Calculated properties

Q: What does DFT (r2SCAN) give for NaYZn(SO4)3 (space group R3c, rhombohedral)?
A: The distance between the nearest sulfur and oxygen atoms is 1.47 Å, the distance between the nearest zinc and oxygen atoms is 2.09 Å, the distance between the nearest yttrium and oxygen atoms is 2.17 Å and the distance between the nearest sodium and oxygen atoms is 2.36 Å.

Task: estimate the DFT (r2SCAN) result for ordered Cs0.75Rb0.25Au (space group Pmmm, orthorhombic).
Answer: distance between the nearest rubidium and gold atoms 3.58 Å and distance between the nearest cesium and gold atoms 3.65 Å

Q: What does DFT (r2SCAN) give for Na2ThPuF8 (space group I-4m2, tetragonal)?
A: The distance between the nearest thorium and fluorine atoms is 2.35 Å, the distance between the nearest sodium and fluorine atoms is 2.46 Å and the distance between the nearest plutonium and fluorine atoms is 2.48 Å.

Task: estimate the DFT (r2SCAN) result for PdAuGa3 (space group Immm, orthorhombic).
Answer: distance between the nearest palladium and gallium atoms 2.59 Å and distance between the nearest gold and gallium atoms 2.62 Å

Task: estimate the DFT (r2SCAN) result for SrLa2Ta2N6 (space group I4/mmm, tetragonal).
Answer: distance between the nearest tantalum and nitrogen atoms 1.91 Å, distance between the nearest lanthanum and nitrogen atoms 2.50 Å and distance between the nearest strontium and nitrogen atoms 2.74 Å

Q: What does r2SCAN+rVV10 give for Rb3ZrSe3 (space group C2/m)?
A: The distance between the nearest zirconium and selenium atoms is 2.55 Å and the distance between the nearest rubidium and selenium atoms is 3.24 Å.

Task: estimate the DFT (r2SCAN) result for Sr2Pd5Ga5 (space group Pmmm, orthorhombic).
Answer: distance between the nearest palladium and gallium atoms 2.56 Å and distance between the nearest strontium and palladium atoms 3.02 Å

Task: estimate the DFT (r2SCAN) result for Cu2MnGaSe4 (space group I-42m, tetragonal).
Answer: distance between the nearest copper and selenium atoms 2.40 Å, distance between the nearest gallium and selenium atoms 2.42 Å and distance between the nearest manganese and selenium atoms 2.50 Å

Q: What does DFT (r2SCAN) give for Cs2SbF5 (space group Cmcm, orthorhombic)?
A: The distance between the nearest antimony and fluorine atoms is 1.97 Å and the distance between the nearest cesium and fluorine atoms is 2.95 Å.

Q: What does DFT (r2SCAN) give for Rb2PbUO6 (space group Fm-3m, cubic)?
A: The distance between the nearest uranium and oxygen atoms is 2.08 Å, the distance between the nearest lead and oxygen atoms is 2.20 Å and the distance between the nearest rubidium and oxygen atoms is 3.03 Å.

Task: estimate the r2SCAN+rVV10 result for Rb3LiTl2I6 (space group C2/m, monoclinic).
Answer: distance between the nearest lithium and iodine atoms 3.15 Å, distance between the nearest thallium and iodine atoms 3.47 Å and distance between the nearest rubidium and iodine atoms 3.56 Å

Q: What does r2SCAN+U give for CoGaCrO4 (space group P4122)?
A: The distance between the nearest gallium and oxygen atoms is 1.86 Å, the distance between the nearest chromium and oxygen atoms is 1.99 Å and the distance between the nearest cobalt and oxygen atoms is 2.08 Å.

Q: What does DFT (r2SCAN) give for alpha-VIr (space group Cmmm, orthorhombic)?
A: The NN V–V separation is 2.34 Å and the distance between the nearest vanadium and iridium atoms is 2.64 Å.

Q: What does r2SCAN+U+rVV10 give for KMgCoCl5 (space group C2/c, monoclinic)?
A: The distance between the nearest cobalt and chlorine atoms is 2.27 Å, the distance between the nearest magnesium and chlorine atoms is 2.40 Å and the distance between the nearest potassium and chlorine atoms is 3.06 Å.

Task: estimate the DFT (r2SCAN) result for AcB12H12 (space group P31c, trigonal).
Answer: distance between the nearest boron and hydrogen atoms 1.20 Å and distance between the nearest actinium and hydrogen atoms 2.59 Å

Task: estimate the DFT (r2SCAN) result for BaZn(SeO3)2 (space group P2_1/c, monoclinic).
Answer: distance between the nearest selenium and oxygen atoms 1.67 Å, distance between the nearest zinc and oxygen atoms 1.93 Å and distance between the nearest barium and oxygen atoms 2.69 Å

Task: estimate the DFT (r2SCAN) result for Y2TiIr2 (space group C2/c, monoclinic).
Answer: distance between the nearest titanium and iridium atoms 2.50 Å and distance between the nearest yttrium and iridium atoms 2.98 Å

Q: What does DFT (r2SCAN) give for Ra2PuAmO6 (space group Fm-3m, cubic)?
A: The distance between the nearest plutonium and oxygen atoms is 2.17 Å, the distance between the nearest americium and oxygen atoms is 2.27 Å and the distance between the nearest radium and oxygen atoms is 3.14 Å.

Q: What does r2SCAN+rVV10 give for BiMnSe2Cl (space group C2/m)?
A: The distance between the nearest manganese and chlorine atoms is 2.61 Å, the distance between the nearest manganese and selenium atoms is 2.61 Å and the distance between the nearest bismuth and selenium atoms is 2.73 Å.

Task: estimate the r2SCAN+rVV10 result for Ag2BrClF (space group C2/m, monoclinic).
Answer: distance between the nearest silver and fluorine atoms 2.23 Å, distance between the nearest silver and chlorine atoms 2.41 Å and distance between the nearest silver and bromine atoms 2.76 Å

Task: estimate the DFT (r2SCAN) result for Ba6SrCa8 (space group R-3, rhombohedral).
Answer: NN Ca–Ca separation 3.73 Å, NN Ba–Ba separation 3.97 Å and distance between the nearest barium and strontium atoms 4.12 Å

Q: What does DFT (r2SCAN) give for VNi9Zn2 (space group P4/mmm)?
A: The NN Ni–Ni separation is 2.46 Å, the distance between the nearest vanadium and nickel atoms is 2.46 Å and the distance between the nearest nickel and zinc atoms is 2.49 Å.

Q: What does DFT (r2SCAN) give for FeCo7Ni2 (space group P-1, triclinic)?
A: The NN Co–Co separation is 2.44 Å, the distance between the nearest cobalt and nickel atoms is 2.44 Å and the distance between the nearest iron and nickel atoms is 2.48 Å.

Q: What does DFT (r2SCAN) give for Y2Pt6Si (space group R-3m, rhombohedral)?
A: The distance between the nearest platinum and silicon atoms is 2.39 Å and the distance between the nearest yttrium and platinum atoms is 2.93 Å.

Q: What does DFT (r2SCAN) give for MgNi4Si6 (space group I-42m, tetragonal)?
A: The distance between the nearest nickel and silicon atoms is 2.24 Å and the distance between the nearest magnesium and nickel atoms is 2.67 Å.

Q: What does DFT (r2SCAN) give for BaMg4 (space group I4/mmm)?
A: The NN Mg–Mg separation is 2.90 Å and the distance between the nearest barium and magnesium atoms is 3.56 Å.

Task: estimate the r2SCAN+rVV10 result for Pb4AsPCl2 (space group P2/m, monoclinic).
Answer: distance between the nearest lead and phosphorus atoms 2.89 Å, distance between the nearest lead and arsenic atoms 2.94 Å and distance between the nearest lead and chlorine atoms 3.16 Å

Task: estimate the DFT (r2SCAN) result for Ru5Ir7 (space group Cm).
Answer: distance between the nearest ruthenium and iridium atoms 2.66 Å, NN Ru–Ru separation 2.66 Å and NN Ir–Ir separation 2.69 Å

Task: estimate the r2SCAN+rVV10 result for C19H17BrO2 (space group P-1, triclinic).
Answer: distance between the nearest carbon and hydrogen atoms 1.08 Å, distance between the nearest carbon and oxygen atoms 1.21 Å, NN C–C separation 1.33 Å and distance between the nearest carbon and bromine atoms 1.89 Å

Task: estimate the r2SCAN+U result for Mn3(P2O7)2 (space group P-1, triclinic).
Answer: distance between the nearest phosphorus and oxygen atoms 1.49 Å and distance between the nearest manganese and oxygen atoms 1.89 Å

Task: estimate the DFT (r2SCAN) result for LaNiIn2 (space group Cmcm).
Answer: distance between the nearest nickel and indium atoms 2.67 Å and distance between the nearest lanthanum and nickel atoms 3.07 Å

Q: What does DFT (r2SCAN) give for CaCuSn2 (space group Cmcm)?
A: The distance between the nearest copper and tin atoms is 2.51 Å and the distance between the nearest calcium and tin atoms is 3.38 Å.